Simulation summary

With r²SCAN, we obtain for the C-Si pair (C_O–Si_Hf) in monoclinic HfO2 (charge +3, at a 3-fold site of O, C1 symmetry, local vibrational mode: the 2nd highest of 2, mainly a stretch of O-C) a kinetic energy distribution (KED) fraction for the C atom in the defect of 0.67, a normalized kinetic energy distribution (KED) weight in the mode for a neighboring O atom 1.39 Å away from the defect's C of 0.24, a normalized kinetic energy distribution (KED) weight in the mode for a neighboring O atom 1.33 Å away from the defect's C of 0.05 and a kinetic energy distribution (KED) fraction for the Si atom in the defect of 0.03.
With HSE06-D3(BJ)//r²SCAN+rVV10, we obtain for the reaction O-H* + acetone → O-(acetone·H)* on a-Al2O3 (7.2 OH/nm²) (cell footprint 1.11 nm²) (remark: not checked against measurements; includes a surface proton's move; one patch of a glass that a learned potential made; the slab has a lower form) a ΔE, separated reactants → adsorbed products of 0.01 eV.
With r²SCAN+rVV10 on rescaled r²SCAN geometries, we obtain for H at a vacancy trap on the W sublattice of WC in P-6m2 (remark: not checked against measurements) a log10 of the vacancy-to-host-atom ratio at which half of the hydrogen is trapped at 100 °C of -13.6, a log10 of the vacancy-to-host-atom ratio at which half of the hydrogen is trapped at 400 °C of -8.0 and a log10 of the vacancy-to-host-atom ratio at which half of the hydrogen is trapped at 800 °C of -5.4.
Calculations on Mo substituting for one Si atom at a depth of 2.6 Å in Si-terminated RhSi(011) (MnP structure) (axes chosen so that b < a < c) with rev-vdW-DF2 yield a Mo z-coordinate relative to the top atoms of the clean slab (positive towards vacuum) of -2.30 Å, an off-site relaxation distance of molybdenum of 0.28 Å, a minimum Mo–Rh interatomic distance of 2.37 Å, a minimum Mo–Si interatomic distance of 2.78 Å, a q_Bader(Mo) of 0.97 e and a largest atomic displacement in the host lattice of 0.45 Å.